Calculated properties

r²SCAN predicts that Zr12CdTlC6Te4 in P-6 has a shear modulus of 88 GPa and a Young's modulus of 215 GPa.
r²SCAN predicts that ordered Mg0.5Cd0.5S in I-42d has a shear modulus of 19 GPa and a Young's modulus of 52 GPa.
r2SCAN+rVV10 gives Pd7Bi8 in P-3m1 a shear modulus of 26 GPa and a Young's modulus of 72 GPa.
r²SCAN gives Al2CrC2 in C2 a shear modulus of 92 GPa and a Young's modulus of 231 GPa.
r²SCAN gives Cs3ZnBr5 in I4/mcm a shear modulus of 7 GPa and a Young's modulus of 17 GPa.
GGA-PBEsol predicts that KSiTe2 in P-421c has a shear modulus of 5 GPa and a Young's modulus of 12 GPa.
GGA-PBEsol predicts that GaCu7La6O14 in R-3 has a shear modulus of 28 GPa and a Young's modulus of 77 GPa.
r²SCAN predicts that ordered Sn0.5Ge0.5I2 in P2/m has a shear modulus of 6 GPa and a Young's modulus of 15 GPa.
r²SCAN predicts that ordered Sn0.1Ge0.1Si0.8 in Cm has a shear modulus of 61 GPa and a Young's modulus of 148 GPa.
r²SCAN gives V4Al2O13 in C2/m a shear modulus of 74 GPa and a Young's modulus of 192 GPa.
r2SCAN+rVV10 predicts that InMgSi2Te6 in R3 has a shear modulus of 10 GPa and a Young's modulus of 27 GPa.
r2SCAN+rVV10 gives GeSi4 in P41212 a shear modulus of 56 GPa and a Young's modulus of 138 GPa. Experimentally, Si0.8Ge0.2 (alloy, Fd-3m) has a Young's modulus of 141 GPa (polycrystal, n-type, ball milled, spark plasma sintered, nanoindentation).
r2SCAN+rVV10 predicts that InTeS in P21/c has a shear modulus of 16 GPa and a Young's modulus of 41 GPa.
GGA-PBEsol gives V16Cd8C11 in R-3m a shear modulus of 98 GPa and a Young's modulus of 245 GPa.
r²SCAN predicts that MgPt2O6H2 in P63/m has a shear modulus of 25 GPa and a Young's modulus of 63 GPa.
r²SCAN gives Co4Mo3NbSi4 in Cm a shear modulus of 164 GPa and a Young's modulus of 408 GPa.